Calculated properties

| Formula | System | Theory | Remark | CTL (+3/+1) relative to the o-Hf₀.₅Zr₀.₅O₂ VBM [eV] |
|---|---|---|---|---|
| O vacancy with added H near the interface of orthorhombic Hf0.5Zr0.5O2(100) on amorphous SiO2 | orthorhombic Hf₀.₅Zr₀.₅O₂ side, distance to interface 1 = 0.3 Å | HISS | one site in one model; the passivant doesn't stay bonded at the defect; includes a wider rearrangement of the stack; its depth differs with its charge; the same calculation in HSE06 missed its lab check | 4.13 |